Computed values

BrI3MgV (space group C2/m) by r2SCAN+D3(BJ) => formation enthalpy -1.37 eV atom⁻¹
CsAuSe (space group Cmcm) by DFT (PBEsol) => formation enthalpy -0.72 eV atom⁻¹
BeAg2HfTe3Se (space group P1) by DFT (PBEsol) => formation enthalpy -0.32 eV atom⁻¹
Cu2CdPbS4 (space group I-42m) by HSE06 hybrid DFT => formation enthalpy -0.41 eV atom⁻¹
C3In2 (space group C2/m) by r2SCAN+SOC (remark: doubtful: it includes the strain energy of another functional's geometry) => formation enthalpy 0.72 eV atom⁻¹
Li3SO4F (space group P-43m) by TPSS => formation enthalpy -2.01 eV atom⁻¹
AgNb4Pd (space group Cmmm) by DFT-LDA => formation enthalpy -0.10 eV atom⁻¹
A15 Nb3Te by DFT (PBEsol) => formation enthalpy -0.24 eV atom⁻¹
AsBa2Cl (space group R-3m) by DFT (PBEsol) => formation enthalpy -1.73 eV atom⁻¹
WSn3S6Te2 (space group P3m1) by MS0 (remark: doubtful: it includes the strain energy of another functional's geometry) => formation enthalpy -0.11 eV atom⁻¹
Ge4PdPt (space group P4/mmm) by DFT (PBEsol) => formation enthalpy -0.30 eV atom⁻¹
PtSSe3Ti (space group P3m1) by MACE-MPA-0 (machine-learned potential) (remark: doubtful: it includes the strain energy of another functional's geometry) => formation enthalpy -0.71 eV atom⁻¹
As2Nb3SiZr3 (space group P-62m) by r2SCAN meta-GGA => formation enthalpy -0.85 eV atom⁻¹
Sc2SeTe (space group R-3m) by MACE-MPA-0 (machine-learned potential) => formation enthalpy -1.39 eV atom⁻¹
ClIK (space group Cm) by AM05 (remark: doubtful: it includes the strain energy of another functional's geometry) => formation enthalpy -1.21 eV atom⁻¹
As2La3Sb (space group P-3m1) by SCAN => formation enthalpy -1.65 eV atom⁻¹
Ge3Hg4Si (space group Pmm2) by r2SCAN meta-GGA => formation enthalpy 0.22 eV atom⁻¹
Ag3CaMgSc (space group I4/mmm) by PET-OMAD-S (machine-learned potential) => formation enthalpy -0.26 eV atom⁻¹
Co2FeMnNi6 (space group Pm) by DFT (PBEsol) => formation enthalpy 0.03 eV atom⁻¹
AlFe8 (space group I4/mmm) by PET-OMat-S (machine-learned potential) => formation enthalpy -0.09 eV atom⁻¹
Bi2Ge2Se5 (space group R3m) by rev-vdW-DF2 => formation enthalpy -0.30 eV atom⁻¹
O5Sr2Zn3 (space group Immm) by DFT (PBEsol) => formation enthalpy -1.94 eV atom⁻¹
Cd5SnS5Te (space group P3m1) by r2SCAN meta-GGA => formation enthalpy -0.56 eV atom⁻¹
AgBa2CRu (space group P4/mmm) by optB88-vdW (remark: doubtful: it includes the strain energy of another functional's geometry) => formation enthalpy 0.00 eV atom⁻¹